Calculated properties

Within r²SCAN on r²SCAN+rVV10 geometries, the reaction Te-O + HF → Te-F + H-O of one molecule with one Te-O bond in amorphous TeO2 (at one 2.22 Å bond picked for a low transition state, with the attacked Te bonded to 4 O, and the leaving O to 2 Te at an angle of 132° to the bond) (remark: the same calculation in r2SCAN+rVV10 missed its lab check on reaction energies; a learned potential made the glass; other bonds change too; the molecule splits at another bond first) is found to have an energy of reaction from the separated gas molecule and glass, negative when energetically favored of -0.23 eV.
A Ga atom (neighbours O at 1.84, 1.85 and 1.86 Å; H at 1.56 Å; nearest metal Ga at 3.13 Å; 1.56 Å from the defect) at an O vacancy holding two H (charge 0; as two H on metals; the missing O was bonded to 1 In and 2 Ga; nearest metals Ga at 2.0 Å, In at 2.1 Å, Ga at 2.5 Å, In at 3.0 Å and Ga at 3.4 Å) in a-In–Ga–Zn–O with cation ratio In:Ga:Zn = 2:3:1 was studied in r2SCAN (remark: such values missed their lab check; a learned potential made the glass), where its ⁷¹Ga C_Q equals 17.2 MHz and its quadrupolar asymmetry parameter ηQ equals 0.87.
Within PBEsol, Li₂Sn₅ [P4/mbm, tetragonal] (r2SCAN structure) is found to have a ρ₀λ product along a (constant mean free path approximation) of 9.89 ×10⁻¹⁶ Ω m², a product of bulk resistivity and electron mean free path for current along c, with constant mean free path of 9.42 ×10⁻¹⁶ Ω m² and a resistivity times electron mean free path (same λ for all states, from the directional mean of the conductivity) of 9.73 ×10⁻¹⁶ Ω m².
Within HSE06 on r²SCAN geometries, a Zn atom (bonded to 3 O and 1 H; to 4 O without the defect; 1.84 Å from the defect) at an O vacancy holding two H (charge 0; as two H on metals; the missing O was bonded to 1 In, 1 Ga and 2 Zn; nearest metals Ga at 1.8 Å, Zn at 2.1 Å, In at 2.4 Å, Zn at 2.6 Å and Ga at 3.3 Å) in a-In–Ga–Zn–O with cation ratio In:Ga:Zn = 1:1:4 (remark: such values missed their lab check; a learned potential made the glass) is found to have a ⁶⁷Zn quadrupolar coupling constant C_Q of -29.1 MHz.
a vanadium-for-tin substitution in an isolated 1T-phase SnS₂ monolayer was studied in r²SCAN+rVV10 (remark: such values missed their lab check), where its (+2/+1) thermodynamic transition level above the valence band edge equals -0.31 eV, its (+2/+1) thermodynamic transition level below the conduction band edge equals 2.27 eV, its defect level ε(+2/+1) with respect to the vacuum level equals -7.43 eV, its (+1/0) thermodynamic transition level above the valence band edge equals 0.34 eV, its donor ionization energy (+1/0) equals 1.61 eV and its defect level ε(+1/0) with respect to the vacuum level equals -6.77 eV.
Bromine incorporated on the oxygen sublattice in β-Ga₂O₃ [C2/m, monoclinic] (charge +2, spin 1/2, on the O site with 3 Ga at a mean 1.91 Å, about C1 symmetry, nucleus: Ga with 4 O at 1.80 to 1.93 Å, 1.93 Å from the atom with the most spin) was studied in PBEsol on HSE06 geometries (remark: this charge is never the stable one; the isotropic part lacks core polarization), where its A_iso(⁶⁹Ga) equals -41.8 MHz and its b(⁶⁹Ga) (axial hf term, A∥ = a + 2b) equals -1.10 MHz.
A Si atom (bonded to 1 O at 1.67 Å, 1 Si at 2.38 Å and 1 Ge at 2.43 Å; 1.4 Å from the defect's centre; 0.6 Å into the Si0.5Ge0.5 from the interface) at an O vacancy (charge 0; 0.2 Å into the Si0.5Ge0.5 from the interface) in a stack of SiO2 on Si0.5Ge0.5(001) strained to Si was studied in r²SCAN ΔSCF on HSE06 geometries (remark: atoms' shifts narrowly missed their lab check; one small model of the interface; the alloy is an ordered stand-in; the frozen core made Si's shifts 12% too large in test molecules), where its EB(Si 2p, with defect) − EB(Si 2p, same atom without defect) equals -0.72 eV.
Within r2SCAN, an In atom (bonded to 5 O; 2.72 Å from the defect) at interstitial H (charge +1; as a hydroxyl; nearest metals Zn at 2.4 Å, Zn at 2.5 Å, Zn at 2.5 Å, In at 2.6 Å and In at 2.7 Å) in amorphous In-Ga-Zn oxide (In:Ga:Zn = 5:1:3) (remark: not checked against measurements; a learned potential made the glass; the structure isn't a minimum in HSE06; includes a lasting rearrangement of the glass; without the cell's charged background, about 0.2 eV higher per unit of positive charge; with the core hole its sign may differ) is found to have an In 1s binding energy shift in the initial-state approximation, relative to the In mean in the pristine film of 0.14 eV and an initial-state In 1s core-level binding energy shift relative to the same atom in the defect-free structure of 0.17 eV.
the reaction SiCl₃* → SiCl₂* + Cl* on Ni-terminated δ-Ni₂Si(100) (axes b < a < c) precovered with 5.7 SiCl per nm² (1.05 nm² cell) was studied in rev-vdW-DF2 (remark: the layer rearranges into a higher form than its reference, and a lower one may exist), where its breaking Si-Cl bond distance at the TS equals 2.39 Å, its magnitude of the imaginary frequency at the transition state in the rigid-slab approximation equals 69 cm^-1, its net atomic Bader charges summed over the adsorbate in the transition state equals -0.18 e and its E_ZPE(TS) − E_ZPE(IS) equals -0.01 eV.
Within HSE06 on r²SCAN geometries, an H atom (of a hydroxyl; nearest O at 0.968 and 2.38 Å; its O has In at 2.21 Å (which has 5 O), In at 2.39 Å (5 O), In at 2.41 Å (5 O)) at interstitial H (charge -1; as a hydroxyl; nearest metals In at 2.6 Å, In at 2.7 Å, In at 2.7 Å, In at 2.7 Å and In at 2.7 Å) in a-In–Ga–Zn–O with cation ratio In:Ga:Zn = 4:1:1 (remark: such values missed their lab check, which had only other elements; a learned potential made the glass; the structure isn't a minimum in HSE06; it may ionize in a larger cell; metals trap two of the electrons, and in HSE06 such forms are almost never as stable as charge +1) is found to have a ²H QCC (C_Q) of 0.292 MHz and a quadrupolar asymmetry parameter ηQ of 0.02.
Within r2SCAN, interstitial vanadium diffusion in ZrB₂ [P6/mmm, hexagonal] is found to have a Bader atomic charge of vanadium in the transition-state configuration of 0.37 e, a μ(V) at the transition state of 0.36 Bohr magnetons, a V_rel (saddle point) of 21.4 Å3, a minimum V-B distance at the transition state of 1.86 Å and a minimum V-Zr distance at the transition state of 1.96 Å.
A C atom (in C10H14IrO4; bonded to 3 H and C; C-C 1.52 Å; one of 2 alike) of the adsorbed product of the step O-H* + Ir(acac)3 → O-Ir(acac)2* + Hacac on hydroxylated α-Al2O3(0001), with 15.3 bridging OH per nm² (coverage 0.73 per nm²) was studied in r²SCAN ΔSCF on r²SCAN+rVV10 geometries (remark: its lab check passed, but had no case like this; the product may have lower forms), where its C 1s core ionization energy (relative to the vacuum level of the surface with no adsorbate, calibrated using one experimental peak) equals 289.01 eV.
An ordered monolayer of the phosphonic acid C11H23O3P (R-PO(OH)2 → RPO3H* + ½ H2, R = undec-10-enyl) on clean NiAl(110) surface (4.33 molecules per nm², 1 per cell) was studied in r²SCAN+rVV10 on rev-vdW-DF2 geometries (remark: not checked against measurements), where its per-molecule reaction energy ΔEr (from the uncoated surface and gaseous reactant, ΔEr < 0 favorable) equals -3.19 eV and its Φ_bare equals 4.90 eV.
a single Nb atom on free-standing 1H-MoS₂ monolayer with a double O_S substitution at one S column was studied in HSE06+rVV10 on r²SCAN+rVV10 geometries (remark: the same calculation in r2SCAN+rVV10 missed its lab check; a lower state that displaces an atom of the sheet isn't counted), where its E_ads at the most favorable site, referenced to the isolated atom, positive for binding equals 3.48 eV and its most favorable site energy, adatom on the perfect sheet as reference equals -0.79 eV.
a Pca2_1 Hf₀.₅Zr₀.₅O₂(001) ferroelectric capacitor with Si-terminated CoSi₂(001) electrodes under short-circuit boundary conditions (8 cation planes thick, ordered alloy, fluorite-type CoSi2 strained to fit the film, abrupt single-domain model, polarization counted from cubic fluorite, with 1/2 O removed and 1/2 F added for each outermost cation at its top interface) was studied in r²SCAN+rVV10 (remark: not checked against measurements; the electrode is strained by up to 5.1%; such voltages were far off in lab checks, mostly with the wrong sign), where its built-in potential at zero displacement field (top minus bottom electron barrier) equals -0.04 V.
Within PBEsol ΔSCF on r²SCAN+rVV10 geometries, an N atom (bonded to 2 C and Zr, and to Hf of the surface) of intact adsorbed ZrCp(NMe2)3 on hydroxylated monoclinic HfO₂(1̄11) surface (2.3 terminal OH/nm², 2.3 bridging OH/nm²) (coverage 0.76 per nm²) (remark: not checked against measurements) is found to have a ΔEB N 1s relative to ZrCp(NMe2)3 in the gas phase, N with 2 C and Zr neighbours, averaged over 3 atoms of 0.23 eV.